{"compound": "Zn8S7Se", "space_group": "P3m1", "system": "+3% uniaxial strain along [0001], other dimensions held", "method": "PET-OMAD-S (machine-learned potential)", "strain energy per atom [meV atom⁻¹]": 7.297, "uniaxial normal stress (compression negative) [GPa]": 3.916}
{"compound": "rhombohedral HfNCl", "space_group": "R-3m", "system": "+2.4% biaxial strain in the (0001) plane", "method": "PET-OMAD-S+D3(BJ) (machine-learned potential)", "strain energy per atom [meV atom⁻¹]": 15.36, "half-trace of the in-plane stress tensor (compression negative) [GPa]": 6.086}
{"compound": "tetragonal MoRe₂O₉", "space_group": "P4/mmm", "system": "-1% biaxial strain in the (100) plane", "method": "MACE-MPA-0 (machine-learned potential)", "strain energy per atom [meV atom⁻¹]": 5.151, "half-trace of the in-plane stress tensor (compression negative) [GPa]": -6.142}
{"compound": "rock-salt CaO", "space_group": "Fm-3m", "system": "+1% biaxial strain in the (001) plane", "method": "PBEsol+D4", "strain energy per atom [meV atom⁻¹]": 2.114, "half-trace of the in-plane stress tensor (compression negative) [GPa]": 2.479}
{"compound": "trigonal Zn₂NCl", "space_group": "P3m1", "system": "+3% biaxial strain in the (0001) plane", "method": "PBE+D3(BJ)", "strain energy per atom [meV atom⁻¹]": 16.36, "half-trace of the in-plane stress tensor (compression negative) [GPa]": 5.030}
{"compound": "hexagonal FeTe", "space_group": "P63/mmc", "system": "+1% uniaxial strain along [0001], other dimensions held", "method": "MACE-MPA-0 (machine-learned potential)", "strain energy per atom [meV atom⁻¹]": 0.681, "uniaxial normal stress (compression negative) [GPa]": 1.159}
{"compound": "rhombohedral Mg₂TiSiO₆", "space_group": "R3", "system": "+3% uniaxial strain along [0001], other dimensions held", "method": "DFT-LDA", "strain energy per atom [meV atom⁻¹]": 7.856, "uniaxial normal stress (compression negative) [GPa]": 8.712}
{"compound": "monoclinic Ag₃Cu₃Sn₂", "space_group": "Pm", "system": "-1.5% biaxial strain in the (001) plane", "method": "PET-OMAD-S (machine-learned potential)", "strain energy per atom [meV atom⁻¹]": 2.632, "half-trace of the in-plane stress tensor (compression negative) [GPa]": -1.778}
{"compound": "trigonal In₃GaN₃As", "space_group": "P3m1", "system": "+1% biaxial strain in the (11-20) plane", "method": "SevenNet-0 (machine-learned potential)", "remark": "doubtful: it relaxed to a cell whose proportions differ from the given one's by over 8%", "strain energy per atom [meV atom⁻¹]": 0.956, "half-trace of the in-plane stress tensor (compression negative) [GPa]": 0.911}
{"compound": "monoclinic Ta₄VCN₄", "space_group": "Cm", "system": "-1.5% uniaxial strain along [001]", "method": "PET-MAD-S 1.6 (machine-learned potential)", "strain energy per atom [meV atom⁻¹]": 3.429, "uniaxial normal stress (compression negative) [GPa]": -7.323}
{"compound": "orthorhombic Fe₂Co₃Ni₃", "space_group": "Pmc2₁", "system": "+5.4% shear strain between [001] and [010]", "method": "EAM (force field)", "strain energy per atom [meV atom⁻¹]": 2.498, "σ_shear [GPa]": 1.354}
{"compound": "orthorhombic Pt₂GeSi", "space_group": "Pmc2₁", "system": "+2% biaxial strain in the (001) plane, other dimensions held", "method": "PET-OMat-S (machine-learned potential)", "strain energy per atom [meV atom⁻¹]": 12.03, "half-trace of the in-plane stress tensor (compression negative) [GPa]": 5.609}